Simulation summary

We ran B3LYP-D4/C-PCM with no outer waters on [Co(C4H4O4)(H2O)5] dissolved in water (octahedral, quartet, ligand bound by 1 carboxyl O; ligand, in any protonation state: succinate) and found that its Co–O(carboxyl) bond length is 2.056 angstrom, its r_min(Co–O_water) is 2.123 angstrom and its Co–H2O bond length (max) is 2.150 angstrom.
When [Co(C2H3O2)(OH)(H2O)4] dissolved in water (octahedral, quartet, ligand bound by 1 carboxyl O; ligand, in any protonation state: acetate) is calculated with B3LYP-D4/C-PCM with no outer waters, the Co–O(carboxyl) bond length is 2.094 angstrom, the cobalt–hydroxide bond length is 1.951 angstrom, the r_min(Co–O_water) is 2.185 angstrom and the Co–H2O bond length (max) is 2.230 angstrom.